Computed values

Ca₂MnSnSe₄ (P2/m), neutral missing Mn atom, 32-atom simulation cell by DD-RSH-CAM (remark: doubtful: the moment doesn't fit the electron count, so bands are partly filled on this k-mesh) → calculated widest gap near the Fermi level 1.877 eV, calculated gap between filled and empty levels 0.000 eV, net spin moment of the cell 14 μB, largest spin moment on one atom 4.661 μB
GaAlCl4 (P21/c), (001) surface, 9.4 Å film by PBEsol → electron affinity 2.66 eV
gallium(III) antimonide (P4₂/mnm), (001)-oriented surface, 8.7 Å thin film by PBEsol → electron affinity 4.18 eV [observed: GaSb (F-43m): electron affinity = 4.03 eV]
Ba₂SrCaO₄ (P4/mmm) by LDA → electron effective mass 0.48 m_e
K4OBr2 (I4/mmm), (100) surface, 12.8 Å film by HSE06 → ionization potential 3.36 eV
SbP₅ (Cm), neutral missing P atom (site 2 of 5), 60-atom simulation cell by r2SCAN+D3(BJ) → mean outward shift of the defect site's first shell of neighbours -0.264 Å, largest shift of a host atom 0.706 Å
TaMoS3Se (R3m), As substituting for Se, 1 in 4 by MACE-MPA-0 (machine-learned potential) (remark: doubtful: it includes the strain energy of another functional's geometry) → substitution energy 1.25 eV
W2TiVO8 (Imm2), neutral W vacancy (site 1 of 2), 36-atom cell by r2SCAN+D3(BJ) → density of states within about 0.4 eV of the Fermi level 0.246 states/eV per atom, spin polarisation near the Fermi level 48.54 %, net spin moment of the cell 6.899 μB, largest spin moment on one atom 1.758 μB
IrO2 (P42/mnm), Y substituting for Ir, 1 in 8 by optB88-vdW → density of states within about 0.4 eV of the Fermi level 0.529 states/eV per atom
Sn₃Se₄, Ga replacing Sn (site 1 of 2) in a sheet, substituted fraction x = 1/12 by r2SCAN+SOC (remark: doubtful: the cells may differ in a second way, such as a distortion that only some of them made, so their differences needn't come from the stated change) → density of states within about 0.4 eV of the Fermi level 0.220 states/eV per atom
Sc₄InAl, (11-20) thin film, thickness ≈ 7 Å, Ge substituted for the outermost Al by HSE06 → work function 3.78 eV
KTl4Br5 (Immm), Se substituting for Br (site 1 of 3), 1 in 15 by LAK → calculated widest gap near the Fermi level 2.487 eV, calculated gap between filled and empty levels 0.000 eV
HfZr₅N₅ (P-1), Nb replacing Zr (site 3 of 3), substituted fraction x = 1/15 by r2SCAN+SOC (remark: doubtful: it includes the strain energy of another functional's geometry) → substitution energy 1.20 eV
BaSr4Ca8 (C2/m) by HSE06 → density of states within about 0.4 eV of the Fermi level 0.933 states/eV per atom
trirutile-type magnesium ditantalate, P replacing O (site 2 of 2), substituted fraction x = 1/24 by PBEsol → net spin moment of the cell 1 μB, largest spin moment on one atom 0.432 μB
BaCu₄P₂ (C2/m), (110)-oriented surface, 3.8 Å thin film by LDA → work function 4.11 eV
VWSi₄ (P4/mmm), (110)-oriented surface, 9.0 Å thin film by PBEsol → work function 4.29 eV
K₂AgAuS₂ (C2/m), (010)-oriented surface, 9.5 Å thin film by PBEsol → ionization potential 4.49 eV
Ag₂Ga₂STe₃ (C2), P replacing Te (site 1 of 2), substituted fraction x = 1/12 by optPBE-vdW (remark: doubtful: the moment doesn't fit the electron count, so bands are partly filled on this k-mesh) → net spin moment of the cell 0.887 μB, largest spin moment on one atom 0.158 μB
V₄InAlC₂ (P-6m2) by r2SCAN → lattice constant a 2.949 Å, lattice constant c 13.32 Å, density 6.117 g/cm³, mean distance to the nearest neighbour 2.217 Å, shortest distance between two atoms 2.012 Å
TaIr₂Ga, (100) thin film, t_film ≈ 8 Å, surface ∥ parent {110}_tet, In replacing the outermost Ga by r2SCAN (remark: doubtful) → density of states within about 0.2 eV of the Fermi level 0.569 states/eV per atom
Hf₂TiSiO₈ (I-4m2), Bi replacing Ti, substituted fraction x = 1/4 by r2SCAN → substitution energy 8.66 eV
ZrMo4, (100) film, about 7 Å thick ({210} on the underlying cubic axes) by PBEsol → density of states within about 0.2 eV of the Fermi level 0.919 states/eV per atom
In₄AlP₃Sb₂ (I-4m2), (100)-oriented surface, 8.6 Å thin film by HSE06 → calculated smallest direct gap 1.437 eV
ZrSnSe4 (Cmc21) by r2SCAN+D3(BJ) (remark: doubtful) → electron effective mass 0.52 m_e
TiNi2Si2 (I4/mmm), Al substituting for Si, 25% Al by PBEsol → density of states within about 0.4 eV of the Fermi level 0.739 states/eV per atom
InCr₄CoSe₈ (I-4m2), P replacing Se (next to 3 Cr and 1 In), substituted fraction x = 1/16 by r2SCAN → density of states within about 0.4 eV of the Fermi level 0.222 states/eV per atom, spin polarisation near the Fermi level 88.73 %, net spin moment of the cell 18.9 μB, largest spin moment on one atom 3.118 μB
TaV₂Ge₆ (C222) by PBEsol → bulk modulus 155 GPa
CuBiO₂ (C2/m), (010)-oriented surface, 3.6 Å thin film by PBEsol → electron affinity 3.01 eV
HfTi₃C₂N₂ (P4mm), (110)-oriented surface, 10.9 Å thin film by r2SCAN+SOC (remark: doubtful: it includes the strain energy of another functional's geometry) → surface energy 1.42 J/m2
CaMgLa₄Se₅S (Pm) by PET-OMat-S (machine-learned potential) → transverse speed of sound in a polycrystal 2.322 km/s, elastic Debye temperature 258.7 K
Sn₃SiSe₈ (C222) by r2SCAN → volume 27.5 Å³/atom